We ran LDA on CrP (space group P63/mmc) and found that its ΔHf is -0.63 eV per atom. Measurements on CrP (Pnma) find a formation enthalpy of -106.7 kJ/mol (298 K). When monoclinic Pb₂ZrTiO₆ (space group Cm) is calculated with BLYP, the ΔHf is -2.55 eV per atom. We ran PET-OMat-S (machine-learned potential) on HfVSi2 (space group Pmmm) and found that its ΔHf is -0.31 eV per atom. When InAl3N4 (space group P3m1) is calculated with GGA-PBEsol, the ΔHf is -1.06 eV per atom. We ran GGA-PBEsol on cubic Cs₂InTiH₆ (space group Fm3̄m) and found that its ΔHf is -0.02 eV per atom. When monoclinic Ba₂SiN₂Cl₂ (space group C2/m) is calculated with GGA-PBE, the ΔHf is -1.39 eV per atom. When trigonal Pb₃Ge₅ (space group P3m1) is calculated with GGA-PBEsol, the ΔHf is 0.25 eV per atom. We ran SevenNet-0 (machine-learned potential) on Bi2AlRuO6 (space group R3) and found that its ΔHf is -1.50 eV per atom. When MgZnSn2O6 (space group R3) is calculated with GGA-PBE (remark: doubtful: it includes the strain energy of another functional's geometry), the ΔHf is -1.78 eV per atom. We ran LDA on orthorhombic CuGaS₂ (space group Amm2) (remark: doubtful: it includes the strain energy of another functional's geometry) and found that its ΔHf is -0.60 eV per atom. We ran MACE-MPA-0 (machine-learned potential) on trigonal TiTa₂WCo₈ (space group P3m1) and found that its ΔHf is -0.18 eV per atom. When Bi3Sb5 (space group R3m) is calculated with GGA-PBEsol, the ΔHf is 0.00 eV per atom.